First-principles data

## Zn<sub>2</sub>SnO<sub>4</sub> (P<sub>4122</sub>) with 25% of the Sn sites occupied by Sb (3.1×10²¹ cm⁻³), periodic array of neutral dopants, at the undoped r2SCAN lattice, no spin-orbit coupling
LAK on r2SCAN geometries results
remark: the same calculation in HSE06 missed its lab check
theoretical band gap change of the undoped host at the same electron concentration in a jellium background: -0.020 eV
optical bandgap increase of the undoped host with as many excess electrons in a homogeneous neutralizing background: 1.897 eV
optical effective mass of the undoped host with the same number of electrons added in a jellium background: 0.571 m0
bare free-carrier plasmon energy of the impurity-free host with the same number of added electrons in jellium: 2.73 eV

## C-substituted AlSb (F-43m, 1.56% C occupancy on the Sb site, 2.7×10²⁰ cm⁻³), periodic array of neutral dopants, at the undoped r2SCAN+rVV10 lattice, no spin-orbit coupling
TASK on r2SCAN geometries results
remark: the same calculation in HSE06 missed its lab check
theoretical band gap change of the undoped host at the same hole concentration in a jellium background: 0.010 eV
conductivity effective mass of the undoped host with an equal hole concentration in jellium: 0.395 m0
unscreened plasma frequency ħω_p (undoped host, same hole density, compensating jellium): 0.967 eV